We ran ωB97X-D3(BJ) on gaseous AlCl2(Me-amd)⁺ (doublet, cation of: dichloro(N,N'-dimethylacetamidinato)aluminium) and found that its central atom–ligand distance d(Al–Cl) is 2.060 angstrom, its central atom–ligand distance d(Al–N) is 1.984 angstrom, its Cl–Al–Cl angle is 128 deg, its smallest Cl–Al–N bond angle is 111 deg, its widest angle at aluminum between Al–Cl and Al–N bonds is 112 deg and its N–Al–N angle is 65 deg.